With RPBE//rev-vdW-DF2, we obtain for the reaction CH3CCHC(CH2)O* → CH2CCHC(CH2)O* + H* on Ni/Si-terminated NiSi(010) (axes b < a < c) an activation barrier relative to the adsorbed reactant of 1.08 eV.
Calculations on the reaction CH3OH* → CH3O* + H* on Ru(0001) precovered with 5.9 Cl per nm² (1.02 nm² cell) with rev-vdW-DF2 (remark: this method missed its lab check on clean surfaces' barriers) yield an activation barrier relative to the adsorbed reactant of 0.97 eV, a reverse barrier height, E$_b$,rev, from products at infinite separation on the surface of 0.92 eV and an E$_{TS}$(covered) − E$_{TS}$(clean), both relative to the gas phase of 0.09 eV.